Simulation summary

[derived from Berry phases for the Born charges (r²SCAN+U)] YWO4 in Cmmm: largest principal Born charge of W = 8.06 e